First-principles data

DFT-PBEsol predicts that Ga7Te10 [R32] (-2.4% uniaxial strain along [1-100]) has a calculated energy band gap of 0.77 eV.